Compound & Space group & Case & Theory & Remark & Result \\
\hline
amorphous In-Ga-Zn oxide (In:Ga:Zn = 1:3:6) & - & O atom (bonded to 1 In, 1 Ga and 1 Zn; 3.04 Å from the defect) at an O vacancy (charge 0; the missing O was bonded to 1 In, 1 Ga and 2 Zn; nearest metals In at 1.6 Å, Ga at 1.9 Å, Zn at 2.1 Å, Zn at 2.1 Å and Zn at 3.5 Å) & r²SCAN & not checked against measurements; a learned potential made the glass; with the core hole its sign may differ & initial-state contribution to the O 1s binding energy shift from the average over O atoms in the defect-free film 0.07 eV; defect-induced initial-state shift in the O 1s binding energy of the same atom 0.15 eV \\
B3-type AlN with cation-site occupancies of 12.5% B and 12.5% Gd & - & fully relaxed, single Al36B6Gd6N48 SQS & r2SCAN+rVV10 & - & cell volume per cation 21.55 Å^3 \\
amorphous SiO2 with 4.1 F per nm² & - & etch step (*O)SiF3 + Cl(g) → *O• + SiClF3(g) (Cl• breaking the last Si-O back bond, from the Si side; once the site has reacted with 1 HF), at a site where one Si atom starts bonded to F at 1.56, F at 1.56, F at 1.57, O at 1.60 Å, 1.45 nm² cell & r2SCAN+rVV10 & one patch of a glass that a learned potential made; one site of one small amorphous model; the surface is metastable, as it has a lower form & interatomic Si-Cl distance in the activated complex (bond made by the reaction) 2.07 angstrom; Si-O separation at the saddle point (bond broken in the reaction) 2.27 angstrom; lower bound on ν‡, the imaginary frequency at the saddle point 97 cm-1 \\
isolated In adatom at the A step of stepped Ir(111) (square microfacet) & - & - & GGA-PBEsol & - & adsorption energy difference between the foot of the step and the terrace (step minus terrace, negative if the step is favored) -1.190 eV \\
monoclinic HfO2 & - & defect pair of Nb on the Hf site and Ca on the Hf site, charge -2, spin 1/2, about C1 symmetry, nucleus: O with 3 Hf at 2.08 to 2.28 Å and 1 Nb at 2.27 Å, 2.27 Å from the atom with the most spin & r2SCAN on HSE06 geometries & the sign means little, as η is near 1 & ¹⁷O CQ -1.00 MHz \\
zinc-blende GaAs & F-43m & Os on Ga's site, charge 0, spin 1/2, about C3v symmetry, nucleus: Ga with 4 As at 2.45 Å, 7.96 Å from the atom with the most spin, mean of 3 alike & r2SCAN on HSE06 geometries & sensitive to the k-mesh & Voronoi atomic spin population ρ 0.005 electrons \\
V_O close to the interface of SiO2 with unstrained Si0.25Ge0.75(001) & - & 0.0 Å into the a-SiO2 from interface 1 & HISS & one site in one model; one charge is only metastable; the same calculation in HSE06 missed its lab check & thermodynamic charge-state transition energy (0/-1) from the valence band top of Si0.25Ge0.75 3.69 eV; thermodynamic charge-state transition energy (0/-2) from the valence band top of Si0.25Ge0.75 2.57 eV; thermodynamic charge-state transition energy (-1/-2) from the valence band top of Si0.25Ge0.75 1.46 eV \\
amorphous indium zinc oxide with an atomic In:Zn ratio of 2:1 & - & O atom (bonded to 2 In and 2 Zn at 2.06 to 2.15 Å), defect-free, melt-quenched sample 4 & r²SCAN & such values missed their lab check; a learned potential made the glass & C_Q (e²qQ/h) of ¹⁷O -1.48 MHz; asymmetry parameter η of the electric field gradient tensor 0.49 \\
amorphous gallium zinc oxide with an atomic Ga:Zn ratio of 5:1 & - & H atom (of a hydroxyl; nearest O at 0.971 and 2.05 Å; its O has Ga at 1.91 Å (which has 5 O), Ga at 1.91 Å (6 O)) at interstitial H (charge +1; as a hydroxyl; nearest metals Ga at 2.3 Å, Ga at 2.4 Å, Ga at 2.7 Å, Ga at 2.9 Å and Ga at 3.1 Å) & LAK on r2SCAN geometries & such values missed their lab check, which had only other elements; a learned potential made the glass & ²H quadrupole coupling constant C_Q 0.271 MHz; asymmetry parameter η of the electric field gradient tensor 0.10 \\
alpha-Al2O3 & R-3c & defect pair of La on the Al site and Ca on the Al site, charge 0, spin 1/2, about C1 symmetry, nucleus: O with 3 Al at 1.86 to 1.96 Å and 1 Ca at 2.47 Å, with the most spin & r2SCAN on HSE06 geometries & in a test radical the isotropic part was over 25% off the all-electron value & ¹⁷O isotropic hyperfine coupling constant -77.2 MHz; ¹⁷O dipolar hyperfine coupling T (A∥ = a_iso + 2T) -70.5 MHz \\
thermal atomic layer deposition of NiSi on the mixed Ni/Si-terminated (010) surface of NiSi, indexed with b < a < c, using alternating Ni(Me-amd)2 and SiH4 pulses, Ni(Me-amd)2 first & - & doses: 10 Pa for 2 s then 100 Pa for 10 s, with 5 s purges, Me-amd: N,N'-dimethylacetamidinate & a mean-field microkinetic model on optB88-vdW//rev-vdW-DF2 (worse than guessing on published processes) & this model missed its lab check; growth from the precursor alone may be false; the precursor already loosens a ligand as it lands; the model has no sink for the precursor's carbon, so any that stays limits growth; saturation is unsure, as dense layers rebuild the surface; self-limited growth, off the film's composition, with solid Si3N4 favoured; growth that counts as self-limited may still rise with the dose & net growth per cycle of nickel at a deposition temperature of 200 °C 5.9 atoms/nm²; net growth per cycle of silicon at a deposition temperature of 200 °C 12 atoms/nm² \\
polar Pca2₁ HfO2 with cation-site fractions of 6.25% Y and 6.25% P & - & fully relaxed, single Hf28Y2P2O64 SQS & LDA & - & εr^S (static, mean) 26.2; static dielectric constant along the long a axis at fixed strain 19.6; constant-strain static dielectric constant, b-axis component 25.4; static k value along the polar c axis at fixed strain 33.6 \\
polar orthorhombic (Pca21) Hf0.5Zr0.5O2 with Sc on 12.5% of the cation sites and compensating vacancies on 3.12% of the O sites & - & clamped to the polar phase's (111) plane at -2% biaxial strain, in its own lowest orientation, one quasi-random Hf14Zr14Sc4O62 cell & HSE06 on r2SCAN+rVV10 geometries & not checked against measurements; the polar phase is strongly distorted; the best-oriented polar phase is strongly distorted & highest occupied level relative to that of the polar Pca2_1 film, aligned at the anions 0.00 eV; anion-aligned conduction band edge, with the polar Pca21 film's conduction band edge as zero -0.01 eV \\
RuAl(110) (clean surface) & - & surface Ru atom (bonded to 6 Al and 4 Ru, and to Pt of the adsorbate; level with the adsorbate-free surface's top heavy atom) beside intact adsorbed Pt(MeCp)Me3, adsorbate coverage of 1.00 per nm² & PBEsol ΔSCF on r2SCAN+rVV10 geometries & its lab check passed, but had no case like this; partly dissociated, with a bond stretched by over 18%; its calibration, in a metal, may not carry over; at best metastable, as a reacted form is lower & Ru 3d5/2 binding energy (referenced to the Fermi level, calibrated to one measured line) 278.78 eV \\
a-Ga2O3 & - & Ga atom (neighbours O at 1.84, 1.86, 1.87 and 1.87 Å; nearest metal Ga at 2.89 Å; 6.69 Å from the defect) at an O vacancy holding one H (charge 0; as H on metal; the missing O was bonded to 3 Ga; nearest metals Ga at 2.0 Å, Ga at 2.1 Å, Ga at 2.1 Å, Ga at 3.0 Å and Ga at 3.2 Å) & LAK on r2SCAN geometries & a learned potential made the glass; this form is never the stable one in HSE06 & integrated s spin density within the atom's PAW sphere 0.003 electrons; p-electron spin moment of the atom within its PAW sphere 0.003 electrons; d component of the site-projected spin magnetisation (PAW sphere) 0.001 electrons \\
polar Pca2₁ phase of ZrO2 with 6.25 cat.% La and F on 3.12% of anion sites & - & no applied stress, Zr30La2O62F2 quasirandom supercell (one configuration), homogeneous reversal via polar-spacer layer interchange & r2SCAN+rVV10 & this method missed its lab check; real films switch at far lower fields & homogeneous-switching coercive field from the path's steepest slope, forward 8.4 MV/cm; Ec,int from the path's maximum slope, backward direction 4.8 MV/cm \\
Ru(0001)-(2×2)-O (hcp hollow, 1/4 ML) & - & band of the Ru-C stretch of CH bonded to two C and Ru (mixed with the skeletal bend at CH bonded to two C and Ru; one mode per cell) at the reacting site after the step RuCp2 → Ru(C5H5)* + C5H5*, cell area 1.0 nm² & GGA-PBEsol & the product may have lower forms & ⟨d⟩ of the stretching bonds 2.160 angstrom \\
4H-polytype SiC, (0001) surface with bilayer steps, remaining dangling bonds terminated by H & - & reaction H(g) + SiH2Cl* → SiH2* + HCl(g) (abstraction by a radical) at a surface C atom at a step's edge, H bonded to a neighbouring C, A = 2.62 nm² per cell & rev-vdW-DF2//r2SCAN+rVV10 & not checked against measurements & E_ads of the unreacted molecule (negative = bound) -0.18 eV; reaction energy after desorption of the gaseous product, relative to the separated reactants -0.14 eV; ΔE_rxn from the separated reactants to the adsorbed products, prior to desorption -0.23 eV; energy needed to release the adsorbed product into the gas phase 0.08 eV \\
surface reaction Rh(CH3C(O)CHC(CH2)O)(acac)2(ad) → Rh(acac)2(ad) + CH3C(O)CHC(CH2)O(ad) on Rh (100) & - & acac: acetylacetonate & rev-vdW-DF2 & this method puts whole depositions too far uphill & reaction energy for separately adsorbed reactants and products -0.27 eV \\
formation of Zr(GeH2Cl)Cl3 from ZrCl4 and GeH2 via gas-phase insertion & - & - & ωB97X-D3(BJ) & the bond is only partly broken in the product & 298 K reaction entropy at 1 bar -142.9 J/(mol K); ZPE contribution to the enthalpy of reaction 12.9 kJ mol⁻¹ \\
MgO & - & O self-interstitial, total spin moment of 1 μB in the -1 charge state and 0 μB in the -2 charge state & r²SCAN & one charge is never the lowest (negative U); this method missed its lab check & (−1/−2) charge transition level above the VBM 4.10 eV; (−1/−2) charge transition level below the CBM 1.59 eV \\
gaseous NbF5(OMe2) & - & name: (dimethyl ether)pentafluoroniobium & binary-encounter-Bethe (BEB) theory on G0W0 levels//ωB97X-D3(BJ) & not checked against measurements & total ionization cross section at an incident electron energy of 15 eV 0.290 Å²; total ionization cross section at an incident electron energy of 20 eV 3.07 Å²; total ionization cross section at an incident electron energy of 30 eV 8.42 Å²; total ionization cross section at an incident electron energy of 50 eV 14.0 Å²; total ionization cross section at an incident electron energy of 70 eV 16.2 Å²; total ionization cross section at an incident electron energy of 100 eV 17.0 Å² \\
bare Ag(111) & - & ordered monolayer of the carboxylic acid C13H10O2 (R-COOH → RCOO* + ½ H2, R = biphenyl-4-yl), 3.97 molecules per nm², 2 per cell & BEEF-vdW on rev-vdW-DF2 geometries & not checked against measurements & ΔE_rxn per molecule (vs uncoated surface + gas, negative if favourable) -0.57 eV; work function Φ of the uncoated substrate 4.64 eV \\
IrO2 & P42/mnm & Pt migration by the interstitial mechanism & r²SCAN & a structure wasn't relaxed in its final electronic state & Bader charge on Pt at the saddle point 0.65 e; local magnetic moment on Pt in the transition state 0 μB; saddle-point relaxation volume 13.7 Å^3; nearest platinum-oxygen distance at the transition state 2.03 angstrom; nearest platinum-iridium distance at the transition state 2.47 angstrom \\